Calculated properties

Crystal & Space group & System & Theory & Remark & Result \\
\hline
nickel disilicide (NiSi2) & No. 225 & off-center O on the Si site & r²SCAN + defect scattering theory & not checked against measurements; the real crystal may never be dilute in its defects & dilute-limit defect resistivity per at.% 28.6 μΩ cm per at.% \\
an isolated pair of neutral K and Re atoms & - & lowest electronic state found, relative to the separate atoms & scalar-relativistic Hartree-Fock & not checked against measurements; lacks spin-orbit coupling, which matters here & energy relative to the separated atoms at R = 2.8 Å 1.124 eV \\
NH2NH on Mo(110) with 5.3 preadsorbed Br atoms per nm² & - & in-plane cell area 1.12 nm² & r²SCAN+rVV10//rev-vdW-DF2 & the same calculation in rev-vdW-DF2 missed its lab check on clean surfaces; the layer rearranges into a higher form than its reference, and a lower one may exist & formation energy (reference species: NH3(g), H2(g)) 0.20 eV; adsorption energy difference from the bare surface (positive if weaker) 0.55 eV \\
amorphous Si40C44H60 (SiC:H, [H] = 42 at.%) & - & one Xe atom & PBE0-D3(BJ) on r²SCAN+rVV10 geometries & not checked against measurements; the glass is a bond-switching model & E_sol (most stable site, vs. free gas, < 0 if bound, median of 5 cells) 0.38 eV \\
single Ir adatom at a B-type step on Ir(111) with W in every other edge site & - & - & r²SCAN+rVV10 & the added element's arrangement is assumed & E(step foot) − E(terrace) -1.326 eV \\
bare Ru(0001) surface & - & C atom (bonded to 2 O and C) of intact adsorbed EtCOOH, adsorbed at an areal density of 0.99/nm² & r²SCAN ΔSCF on r²SCAN+rVV10 geometries & its lab check passed, but had no case like this & C 1s XPS peak position on a Fermi-referenced binding-energy scale calibrated with one measured line 287.54 eV \\
aqueous cleavage of the Si-O bond of Si(CH3)-O at a corner of the cage Si4O6, whose other corners bear H (a cluster model of a low-k organosilicate) by acid hydrolysis with H3O⁺ & - & adduct-free direct pathway, 1 M etchant, 3 added explicit waters & LC-ωPBE-D3(BJ)/SMD//B3LYP-D4 & this method missed its lab check; probably too high, as the hydronium must stay beside the bond & ΔG‡(25 °C, largest rise from reactants or any earlier minimum) 76.6 kJ mol⁻¹; log10 k (Eyring, per bond, k in s⁻¹, 25 °C, 1 M etchant) -0.6 \\
gaseous MoCpBr & - & name: bromo(cyclopentadienyl)molybdenum & ωB97M-V//ωB97X-D3(BJ) & the singlet is spin-contaminated, so the true gap is probably about twice this & relative electronic energy of the singlet (triplet = 0) 0.23 eV \\